| Formula | Space group | Case | Functional | Remark | Result |
|---|---|---|---|---|---|
| RbKC2 | Pnma | - | GGA-PBEsol | - | lowest ω_opt(Γ) (< 0 if imaginary) 49.84 cm⁻¹ |
| Sr2Pd4ZnSi3 | P-4m2, tetragonal | Bi incorporated on the Si sublattice (4-fold site), 1 out of 12 | r2SCAN+rVV10 | - | electronic density of states near the Fermi level (within about 0.4 eV) 0.463 states/eV per atom |
| NiAgCu2 | R3m | (11-20) surface, 7.9 Å film | r²SCAN | - | mean distance to the closest neighbouring atom 2.450 Å; vertical distance between the film's topmost and bottommost nuclei 7.186 Å; shortest nearest-neighbor distance 2.340 Å |
| Zr3IrRhAuZn3 | P3, trigonal | Cd incorporated on the Zn sublattice, 1 out of 9 | rVV10 | - | electronic density of states near the Fermi level (within about 0.4 eV) 0.614 states/eV per atom |
| Ir5ZnAl4 | P4/mmm, tetragonal | Ge incorporated on the Al sublattice (8-fold site), 1 out of 16 | GGA-PBEsol | - | electronic density of states near the Fermi level (within about 0.4 eV) 0.228 states/eV per atom |
| L12 PdCu3 | Pm-3m, cubic | Bi incorporated on the Cu sublattice, 1 out of 24 | GGA-PBEsol | - | substitutional energy 0.43 eV |
| Sc3Zn4Al2 | C2/m, monoclinic | - | PET-OMAD-S (machine-learned potential) | - | lowest ω_opt(Γ) (< 0 if imaginary) 64.39 cm⁻¹ |
| LiBiF4 | I4_1/a, tetragonal | (001)-oriented surface, 5.6 Å thick film | HSE06 | - | ionization potential 8.61 eV |
| Pd8SnAs2 | P-1, triclinic | (100)-oriented surface, 4.5 Å thick film | r2SCAN+D3(BJ)-ATM | - | work function Φ 4.70 eV |
| Pd2CoNiSb8 | P-1, triclinic | - | GAM | - | cell volume per atom 22.7 A^3/atom |
| TiSn4S5Se5 | Cm, monoclinic | ultrathin sheet, number of layers: 2 | r2SCAN+rVV10 | doubtful | electron affinity 5.77 eV |
| HgC4N2H4Br2 | C2/m, monoclinic | neutral C on the N site, 26-atom host supercell, chemical potentials taken from the elemental phases | rVV10 | - | energy of formation 1.64 eV |